DFT results

## clean cubic TaN(100) in a distorted geometry, surface Ta atom (bonded to 5 N, and to C of the adsorbate; 0.6 Å below the adsorbate-free surface's top heavy atom; one of 2 alike) beside intact adsorbed acetylacetone (enol), surface coverage 0.65 nm⁻²
r2SCAN on r2SCAN+rVV10 geometries results
remark: the thin slab distorts; the surface is metastable, as it has a lower form; at best metastable, as a reacted form is lower
atoms-in-molecules (AIM) charge on Ta in the ground state: 1.94 e
final-state partial charge on Ta from Bader analysis, including the charge of the core hole: 1.42 e
range of initial-state Ta 4f7/2 core-level shifts among like atoms (max − min): 0.15 eV

## amorphous Ta50C25N25 with one added Ta atom, geometry-optimized from the largest cavities, site average
DFT (r2SCAN) results
remark: a learned potential made the glass
electrons lost by Ta at its resting site (Bader analysis): 1.41 e
Bader volume of Ta at its equilibrium site: 12.8 Å3
μ(Ta) at the equilibrium site: 0.0 μ_B
d_min(Ta–X) at rest, X = any neighbouring atom: 2.14 angstrom

## one Ta atom on free-standing monolayer 1H-MoS2 with a vacancy of one Mo and three of its S neighbours (cut from the upper face), where it lands from above
r2SCAN+rVV10 results
QB(Ta): 1.36 e
Hirshfeld atomic spin moment, Ta: 0.07 μ_B
spin moment of the whole cell (N↑ − N↓): 1 μ_B
shortest tantalum–sulfur distance: 2.35 angstrom
shortest tantalum–molybdenum distance: 2.99 angstrom

## AlNi (space group Pm-3m), substitutional Ta on the Al sublattice at an anti-phase boundary on (112), R = 1/2[11-1]
DFT (r2SCAN) results
Bader charge of Ta at the site nearest the fault plane: 0.76 e
nearest-neighbor distance of Ta on the site nearest the fault plane: 2.476 angstrom
Q_Bader(Ta), far from the fault: 1.14 e
nearest-neighbor distance of Ta far from the fault: 2.498 angstrom
relaxation volume at a bulk-like site far from the fault plane: 6.8 Å3

## Ta single atom + 2 V_Se (adjacent, both top layer) in free-standing 1H-WSe2 monolayer, as-landed position, atom supplied from below
r2SCAN+rVV10 results
QB(Ta): 0.83 e
Hirshfeld atomic spin moment, Ta: 2.81 μ_B
spin moment of the whole cell (N↑ − N↓): 5 μ_B
shortest tantalum–selenium distance: 2.50 angstrom
shortest tantalum–tungsten distance: 3.14 angstrom

## α-cristobalite SiO2(101) surface with 4.9 single silanol groups per nm², Ta atom (in Cl3H3HfO4Ta; bonded to 4 O, and to O of the surface) of the adsorbed product of the step Ta-O-H* + HfCl4 → Ta-O-HfCl3* + HCl (earlier: TaCl5 binds at O-H and loses Cl as HCl, then H2O replaces the grafted group's Cl with OH, releasing HCl (four times)), surface coverage 0.61 nm⁻²
r2SCAN on r2SCAN+rVV10 geometries results
remark: the product may have lower forms
atoms-in-molecules (AIM) charge on Ta in the ground state: 2.92 e
final-state partial charge on Ta from Bader analysis, including the charge of the core hole: 2.82 e
screening electrons gained by the adsorbate with the core hole (Bader count, which overstates charge transfer): 0.30